rearranged amorphous SiO2 with free OH, then modified by adding 5.5 HF per nm², recoil ejection of HF from the surface, kick along the outward normal to the group HF as a whole, which has no covalent bonds to the surface and whose F lies 2.78 Å below the highest atom, 1.45 nm² cell at 0 K, one trajectory after a recoil of 1.144 eV; r2SCAN molecular dynamics (remark: may be off, as the trajectory didn't conserve energy well; a learned potential made the glass); Δz(HF, t = 16.3 fs) 0.530 angstrom; Δz(HF, t = 32.8 fs) 1.04 angstrom; Δz(HF, t = 49.3 fs) 1.52 angstrom; Δz(HF, t = 68.8 fs) 2.04 angstrom; Δz(HF, t = 88.3 fs) 2.52 angstrom; Δz(HF, t = 109.3 fs) 3.00 angstrom